crystal  symmetry  functional  result
YSnSbO6  P312  DD-r²SCANH with spin-orbit coupling  computed band-gap energy 6.44 eV
cadmium orthosilicate  I4/mmm  HSE06 hybrid DFT  net magnetic moment μ 0.00 μB/atom
NaLiS  P4/nmm  r2SCAN meta-GGA  total (electronic + ionic) dielectric constant 8.9
CoSc7Cl12  R-3  r2SCAN meta-GGA  net magnetic moment μ 0.00 μB/atom
NaAu4Hg  F-43m  isotropic Eliashberg theory in r²SCAN  Tc obtained from the isotropic Eliashberg equations with the r²SCAN functional 0.4 K
PSCl  Cmce  r²SCAN+D4  cell volume per atom 28.6 A^3/atom
CaWP2  P6_3/mmc  r²SCAN+rVV10  crystallographic density Dx 6.60 g/cm³; energy relative to competing phases 61 meV per atom; cohesive energy of the solid 5.23 eV atom⁻¹; DOS at EF 0.06 per eV per atom
KCO2F  P1  r2SCAN meta-GGA  shear modulus G 6.3 GPa; modulus of elasticity 16.3 GPa